Compound, Method, Remark, Result
"Al–O bond cleavage in adsorbed AlO on Mo(111), leaving Al* and O*", harmonic transition-state theory on rev-vdW-DF2, "this method missed its lab check on barriers; the barrier may be too low, as DFT didn't follow the whole path", "lg(k_fwd/s⁻¹) at 200 °C 5.3; lg(k_fwd/s⁻¹) at 300 °C 6.6; lg(k_fwd/s⁻¹) at 400 °C 7.6; log10 of the reverse rate constant in s⁻¹ at 300 °C, per site at unit coverages 6.9"
elementary step RuH(PF2)2(PF3)* + * → RuH(PF2)2* + PF3* on Ru(0001), harmonic transition-state theory on rev-vdW-DF2, "this method missed its lab check on barriers; only an estimate, as no saddle converged", "lg(k_fwd/s⁻¹) at 200 °C -0.9; lg(k_fwd/s⁻¹) at 300 °C 1.5; lg(k_fwd/s⁻¹) at 400 °C 3.3; log10 of the reverse rate constant in s⁻¹ at 300 °C, per site at unit coverages 1.8"
reaction of adsorbed RhCl(PF3)2 with adsorbed BH2 to form adsorbed Rh(PF3)2 and BH2Cl on Rh(211), harmonic transition-state theory on r2SCAN+rVV10//rev-vdW-DF2, "the same calculation in rev-vdW-DF2 missed its lab check on barriers; a bond is so stretched that an adsorbate may be little more than its pieces; the barrier may be far too high, as the path may not begin at the reactant's lowest pose; the path may not begin at the reactant's pose; only an estimate, as no saddle converged; the slab's lower magnetic state isn't used; further bonds break past the saddle", "log10 k_fwd (s⁻¹ per site, unit coverages) at 200 °C 2.9; log10 k_fwd (s⁻¹ per site, unit coverages) at 300 °C 4.5; log10 k_fwd (s⁻¹ per site, unit coverages) at 400 °C 5.6"
N(CH3)2* → CH3NCH2* + H* on Co/Si-terminated CoSi(100), harmonic transition-state theory on r2SCAN+rVV10//rev-vdW-DF2, the same calculation in rev-vdW-DF2 missed its lab check on barriers; the slab's lower magnetic state isn't used, "lg(k_fwd/s⁻¹) at 200 °C 6.2; lg(k_fwd/s⁻¹) at 300 °C 7.4; lg(k_fwd/s⁻¹) at 400 °C 8.2; log10 of the reverse rate constant in s⁻¹ at 300 °C, per site at unit coverages 8.3"
Cl loss from SiCl4* to give SiCl3* and Cl* on the Si-terminated (10-11) facet of hexagonal-phase MoSi2, harmonic transition-state theory on RPBE//rev-vdW-DF2, "the reactant is unbound in this method, so this means little", lg(k_fwd/s⁻¹) at 200 °C 0.7; lg(k_fwd/s⁻¹) at 300 °C 2.7; lg(k_fwd/s⁻¹) at 400 °C 4.1
Ta(CH3OH)(CH3O)2(NH)* dissociation into Ta(CH3O)2(NH)* + CH3OH* on the nitrogen-terminated (10-11) surface of ε-TaN, harmonic transition-state theory on r2SCAN+rVV10//rev-vdW-DF2, the same calculation in rev-vdW-DF2 missed its lab check on barriers, "lg(k_fwd/s⁻¹) at 200 °C 7.9; lg(k_fwd/s⁻¹) at 300 °C 9.1; lg(k_fwd/s⁻¹) at 400 °C 9.8; log10 of the reverse rate constant in s⁻¹ at 300 °C, per site at unit coverages 1.8"
elementary step CH3C(N)NC* + * → CH3CN* + CN* on Ir(111), harmonic transition-state theory on rev-vdW-DF2, this method missed its lab check on barriers, "lg(k_fwd/s⁻¹) at 200 °C 4.0; lg(k_fwd/s⁻¹) at 300 °C 5.7; lg(k_fwd/s⁻¹) at 400 °C 7.0; log10 of the reverse rate constant in s⁻¹ at 300 °C, per site at unit coverages 8.7"
reaction Mo(N(CH3)2)2(NH3)* → Mo(N(CH3)2)2* + NH3* on Mo/N-terminated β-Mo2N(001), harmonic transition-state theory on r2SCAN+rVV10//rev-vdW-DF2, the same calculation in rev-vdW-DF2 missed its lab check on barriers, lg(k_fwd/s⁻¹) at 200 °C 1.7; lg(k_fwd/s⁻¹) at 300 °C 4.2; lg(k_fwd/s⁻¹) at 400 °C 5.9